- silanol-terminated SiO2 (α-cristobalite, (101) face) with 4.9 single ≡Si–OH sites per nm², C atom (in C7H9Mn; bonded to 3 H and C) of the adsorbed product of the step O-H* + Mn(EtCp)2 → O-Mn(EtCp)* + EtCpH, θ = 0.61 nm⁻²: r2SCAN on r2SCAN+rVV10 geometries (remark: the product may have lower forms) ground-state Bader charge of C 0.02 e, Bader charge on C in the core-hole state, including the charge of the hole -1.10 e, increase in the adsorbate's Bader electron population with the core hole (an overestimate of the charge transfer) 0.06
- rocksalt magnesia, Fe incorporated on the Mg sublattice, charge +2, spin 2, about D4h symmetry, nucleus: Mg with 6 O at 2.05 to 2.16 Å, 3.01 Å from the atom with the most spin, mean of 8 alike: HSE ²⁵Mg quadrupolar coupling constant C_Q 2.40 MHz, EFG asymmetry (V_xx − V_yy)/V_zz 0.61, atomic spin population (Voronoi partitioning) 0.000 electrons
- beta-silicon nitride (space group No. 176), Ir at an interstitial site, charge 0, spin 1/2, about C1 symmetry, nucleus: Ir with 3 N at 2.23 to 2.43 Å and 1 Si at 2.34 Å, part of the defect and with the most spin: DD-PBE0 on HSE06 geometries (remark: transition-metal guests' couplings missed their lab check; the orbital term is left out, and may be large; the isotropic part lacks core polarization) anisotropic ¹⁹³Ir hyperfine constant b (A∥ = a + 2b) -14.5 MHz
- amorphous In-Ga oxide (In:Ga = 1:5), Ga atom (bonded to 5 O; 3.00 Å from the defect) at an O vacancy holding two H (charge 0; as two H on metals; the missing O was bonded to 1 In and 2 Ga; nearest metals Ga at 2.0 Å, In at 2.0 Å, Ga at 2.4 Å, Ga at 3.0 Å and Ga at 3.2 Å): HSE06 on r2SCAN geometries (remark: such values missed their lab check; a learned potential made the glass) quadrupole interaction constant C_Q of the ⁷¹Ga nucleus 43.5 MHz
- amorphous multicomponent oxide with In, Ga and Zn cations in a mole ratio of 10:1:1, O atom (bonded to 4 In; 2.92 Å from the defect) at an O vacancy holding one H (charge +1; as H on metal; the missing O was bonded to 3 In and 1 Ga; nearest metals Ga at 1.9 Å, In at 2.3 Å, In at 2.5 Å, In at 2.8 Å and In at 3.5 Å): HSE06 on r2SCAN geometries (remark: such values missed their lab check; a learned potential made the glass) ¹⁷O C_Q 2.47 MHz
- gas-phase conversion of ZrCl2I2 to ZrClI3 via protonolysis by HI with release of HCl: transition-state theory with Eckart tunneling on PW6B95-D3(BJ)//ωB97X-D3(BJ) (remark: the same calculation in ωB97M-V missed its lab check on rates) log10 k at 100 °C (high-pressure limit, k in cm³ molecule⁻¹ s⁻¹) -18.2, log10 k at 200 °C (high-pressure limit, k in cm³ molecule⁻¹ s⁻¹) -17.2, log10 k at 300 °C (high-pressure limit, k in cm³ molecule⁻¹ s⁻¹) -16.5, log10 k at 400 °C (high-pressure limit, k in cm³ molecule⁻¹ s⁻¹) -16.0
- N absorbed interstitially below the stepped Mo(321) surface, most favorable subsurface site in the 2.15–4.3 Å depth range for the most weakly adsorbed atom at a coverage of 5.4 N atoms per nm² (3 per supercell), the rest left on the surface: BEEF-vdW on rescaled rev-vdW-DF2 geometries (remark: the same calculation in rev-vdW-DF2 missed its lab check on pure metals; a whole plane shifted sideways, so it may depend on the slab's size) ΔE vs. N(ads) 1.79 eV
- cubic yttrium(III) oxide, Ge incorporated on the Y sublattice next to N incorporated on the O sublattice, C1 geometry, q = +3: RPBE at r2SCAN's lattice N–O bond length at the defect 1.370 Å
- amorphous indium zinc oxide with an atomic In:Zn ratio of 1:5, O atom (neighbours Zn at 1.94 Å (which has 3 O), Zn at 1.98 Å (4 O), Zn at 2.05 Å (4 O), Zn at 2.25 Å (3 O); 2.91 Å from the defect) at an O vacancy (charge 0; the missing O was bonded to 1 In and 3 Zn; nearest metals Zn at 1.5 Å, Zn at 2.0 Å, Zn at 2.4 Å, In at 2.5 Å and Zn at 3.1 Å): r2SCAN ΔSCF (remark: not checked against measurements; a learned potential made the glass) O 1s core-level shift (CLS) from the mean O binding energy in the pristine film -0.36 eV
- a single Pb adatom on Os(0001): GGA-PBEsol (remark: the same calculation in r2SCAN+rVV10 missed its lab check on barriers) adatom migration barrier for hopping in the most favorable direction 0.065 eV
- amorphous indium zinc oxide with an atomic In:Zn ratio of 1:1, O atom (bonded to 2 In and 2 Zn at 1.96 to 2.26 Å), quenched sample no. 6, free of defects: LAK on r2SCAN geometries (remark: such values missed their lab check; a learned potential made the glass) ¹⁷O C_Q -1.34 MHz
- gallium(III) arsenide (GaAs) (space group No. 216), P_As substitutional defect at a 30° Shockley partial with Ga core, Burgers vector 1/6⟨112⟩, line along ⟨110⟩, glide plane (111), core structure: glide set, with its core atoms paired along the line, one defect per 16.0 Å of line: dielectric-dependent r2SCAN hybrid on r2SCAN geometries (remark: the same calculation in r2SCAN missed its lab check in Si) dislocation binding energy of the defect with charge 0, positive if attractive 0.08 eV
- Hf-site Zn near the a-HfO2/a-In3GaZn2O8 interface, interface 2, depth 0.9 Å into a-HfO2, 8 oxygen neighbors: HSE (remark: one site in one model; a metastable level; includes a wider rearrangement of the stack; involves a charge at which the stack's own anions bond to each other; this method missed its lab check) 0/-1 CTL referenced to the VBM of amorphous In3GaZn2O8 2.01 eV, E_CBM(a-In3GaZn2O8) − ε(0/-1) 0.25 eV, 0/-1 CTL referenced to the VBM of amorphous HfO2 1.96 eV, E_CBM(a-HfO2) − ε(0/-1) 3.59 eV
- a-Ta2O5, reaction Ta-O + HBr → Ta-Br + H-O of one molecule with one Ta-O bond, single reaction site chosen for low E_TS and low E_product, 1.9 Å bond, first shell of attacked Ta: 5 O, of leaving O: 2 Ta, θ(Ta–O–Ta) = 147°: r2SCAN on r2SCAN+rVV10 geometries (remark: not checked against measurements; a learned potential made the glass; the search is unsure in glasses with a metal) encounter complex energy relative to the infinitely separated molecule and glass 0.81 eV
- Hf(0001)/w-Al0.75Y0.25N(0001)/Hf(0001) junction in short circuit, t = 8 cation layers, cation-ordered alloy (minority species in zigzag chains), Hf (hcp) strained to lattice-match the film, monodomain state: r2SCAN+rVV10 (remark: this method missed its lab check; the electrode is strained by up to 5.0%; an interface reacted; includes any change in the interface's bonding) change in electron barrier height on polarisation reversal (pointing away from the electrode minus towards it) -0.55 eV, effective charge-screening length l_eff -0.020 Å
- (0001) surface of InN, hydrogen-terminated away from the reaction site, reaction NH3(g) + C2H5* → NH2* + C2H6(g) (exchange with a surface group; the molecule's H atom bonds to the surface group's C atom, and the rest of the molecule stays on the surface) at a surface In atom, H coverage of 3/4 monolayer, adjacent In-H group, surface supercell of 1.30 nm²: RPBE//r2SCAN+rVV10 (remark: not checked against measurements) energy barrier measured from the adsorbed state 1.37 eV, energy of the transition state above the separated reactants 0.43 eV, activation energy of the reverse reaction starting from the adsorbed products 0.68 eV
- amorphous indium gallium oxide with an atomic In:Ga ratio of 3:1, O atom (bonded to 4 In at 2.09 to 2.25 Å) (the higher in coupling of 2 such), quenched sample no. 8, free of defects: LAK on r2SCAN geometries (remark: such values missed their lab check; a learned potential made the glass) ¹⁷O C_Q -1.55 MHz
- amorphous multicomponent oxide with In, Ga and Zn cations in a mole ratio of 1:3:6, Zn atom (bonded to 4 O; 2.77 Å from the defect) at interstitial H (charge +1; as a hydroxyl; nearest metals Zn at 2.2 Å, Zn at 2.4 Å, Ga at 2.4 Å, In at 2.7 Å and Zn at 2.8 Å): r²SCAN (remark: such values missed their lab check; a learned potential made the glass) C_Q(⁶⁷Zn) -15.2 MHz, electric-field-gradient (EFG) asymmetry η 0.80
- zinc-blende GaP (space group F-43m), vacancy of Ga next to interstitial H, charge -1, spin 1/2, about Cs symmetry, nucleus: H with 1 P at 1.42 Å, part of the defect, 2.98 Å from the atom with the most spin: r2SCAN on HSE06 geometries A_iso(¹H) 1.05 MHz, axial component b of the ¹H hyperfine tensor (with A∥ = a + 2b) 2.13 MHz, atomic spin population (Voronoi partitioning) 0.018 electrons
- SiGe (F-43m) with Se on 6.25% of the Si sites (1.5×10²¹ cm⁻³), ordered alloy, periodic array of neutral dopants, at the undoped r2SCAN lattice, site symmetry -43m, no spin-orbit coupling: HSE06 on r2SCAN geometries (remark: not checked against measurements; its carriers are neither clearly free nor bound) L-valley energy relative to the conduction band minimum in the undoped host 0.426 eV
- β-gallia (space group No. 12), Au incorporated on the Ga sublattice, charge +1, spin 1/2, on the Ga site with 6 O at a mean 2.00 Å, about C1 symmetry, nucleus: O with 2 Ga at 1.87 to 2.00 Å and 1 Au at 2.00 Å, 2.0 Å from the atom with the most spin: r2SCAN on HSE06 geometries (remark: in a test radical the isotropic part was over 25% off the all-electron value) ¹⁷O Fermi contact term -14.8 MHz, anisotropic part b of the ¹⁷O hyperfine interaction (A∥ = a_iso + 2b) -5.84 MHz
- amorphous multicomponent oxide with In, Ga and Zn cations in a mole ratio of 3:1:1, In atom (bonded to 6 O; 3.75 Å from the defect) at an O vacancy holding two H (charge 0; as two H on metals; the missing O was bonded to 2 In and 1 Ga; nearest metals In at 1.8 Å, Ga at 2.0 Å, In at 2.9 Å, Zn at 3.1 Å and In at 3.3 Å): HSE06 on r2SCAN geometries (remark: such values missed their lab check, which had only other elements; a learned potential made the glass; includes a lasting rearrangement of the glass) C_Q (e²qQ/h) of ¹¹⁵In 143 MHz
- substrate-free ultrathin film of anatase-type TiO2 (parent space group I41/amd, (101) orientation, 6 cation layers), 2×1 lateral cell (39 Å²), no adsorbates, 1 substitutional Si at Ti sites, dopants in the subsurface cation layer: one-shot HSE06 on r2SCAN+rVV10 orbitals and geometries (remark: not checked against measurements; one-shot gaps come out too wide in this compound; the k-mesh can miss a band edge) electron affinity (E_vac − E_C), near-dopant face 4.22 eV, far-side electron affinity 4.23 eV, computed energy gap (counting any surface states) 4.15 eV
- CH3NC(CH3)NCH2 adsorbate on Cu(111): optB88-vdW//rev-vdW-DF2 (remark: the same calculation in rev-vdW-DF2 missed its lab check) adsorption energy, with more negative values meaning stronger binding -1.55 eV, formation energy referenced to gas-phase CH4, NH3 and H2 4.47 eV
- wurtzite AlN (space group P63mc), vanadium (V, which isn't a vacancy) on Al's site, net spin 2 μB at charge 0 and 3 μB at charge -1: DD-r2SCAN mass-weighted atomic displacement between the relaxed 0 and -1 charge states 0.95 amu^½ Å, largest shift in atomic position between the relaxed 0 and -1 charge states 0.11 Å
- dimer-reconstructed Si(100)-(2×1) surface with each dimer atom capped by one Cl, etch step Cl(g) → Cl (on its neighbour Si), with none of the surface's bonds parted (the first reaction of Cl• near the Si-Si back bond of (*O)(*Si)(*SiCl)SiCl; O inserted in one of its back bonds), 1.18 nm² surface cell: rev-vdW-DF2//r2SCAN+rVV10 (remark: r2SCAN+rVV10 missed its lab check on barriers; another bond may react more easily; its electronic state is in doubt; semilocal DFT tends to lower or remove radicals' barriers; the etchant has already bound at the start; the path was followed in a higher electronic state; the saddle may be that of another motion; without the halogen atom's spin-orbit coupling) ΔE_TS (relative to the separated reactants) -1.57 eV
- amorphous InGaZnO4 surface model (OH coverage = 6.9 nm⁻²), band of the antisymmetric deformation of SiH3 bonded to O (mixed with the bend of OH bonded to Ga and In; the higher in wavenumber of 2 such; one mode per cell) at the reacting site after the step O-H* + SiH3(NiPr2) → O-SiH3* + HNiPr2, cell area 1.2 nm²: rev-vdW-DF2 (remark: such values missed their lab check in r2SCAN+rVV10; one small patch, and a learned potential made the glass; the product may have lower forms) harmonic frequency 937 cm⁻¹
- a free-standing (-111) film of 6 cation layers cut from monoclinic (P21/c) ZrO2, with 2 H2O taken up on each face, doped with 1 Ti for Zr per 44 Å² cell, dopants in the second cation layer: r2SCAN on r2SCAN+rVV10 geometries (remark: the same calculation in r2SCAN+rVV10 missed its lab check) segregation energy ΔE_seg with respect to the slab's middle layers (negative values favour segregation) -0.007 eV per Ti
- gaseous InH(OEt), name: ethoxohydridoindium: binary-encounter-Bethe (BEB) theory on G0W0 levels//ωB97X-D3(BJ) (remark: not checked against measurements) total EI cross section (50 eV) 12.0 Å², total EI cross section (70 eV) 12.8 Å², total EI cross section (100 eV) 12.6 Å², total EI cross section (200 eV) 10.3 Å², total EI cross section (500 eV) 6.27 Å², total EI cross section (1000 eV) 3.87 Å²
- dissociation of adsorbed CHCHCHC into adsorbed CHCHC and CH on the (101) surface of θ-CuAl2, Al/Cu-terminated: optB88-vdW//rev-vdW-DF2 (remark: the same calculation in rev-vdW-DF2 missed its lab check) intrinsic activation energy of the surface step, from the adsorbed reactant 1.46 eV
- Nb_Si defect 1.4 Å beneath the Si-terminated MnP-type RhSi(011) surface, b < a < c setting: RPBE on rescaled rev-vdW-DF2 geometries (remark: the same calculation in rev-vdW-DF2 missed its lab check on pure metals; a whole plane shifted sideways, so it may depend on the slab's size; reference state: a whole plane shifted sideways, so it may depend on the slab's size) energy change on moving the impurity to this site from an equivalent site 4.2 Å below the surface -0.11 eV
- Ga-doped monoclinic ZrO2 (P21/c) with Ga on 6.25% of cation sites and charge-compensating vacancies on 1.56% of O sites, in-plane cell vectors of the polar phase's (001) plane scaled by -1% biaxial strain, own orientation of lowest energy, one special quasi-random Zr30Ga2O63 cell: HSE06 on r2SCAN+rVV10 geometries (remark: not checked against measurements) ΔE_HOMO relative to the polar Pca2_1 film, aligned at the anions -0.10 eV, CBO with respect to the polar Pca21 film, aligned at the anions -0.07 eV